Calculated properties

DFT-PBEsol run on substitutional Sn on Co sites at the Σ11 (113)[1-10] STGB in fluorite CoSi2, 1.07 solute atoms/nm² (remark: not checked against measurements) finished: segregation energy relative to the equivalent site in bulk CoSi2 (negative if bound), most stable site = -0.98 eV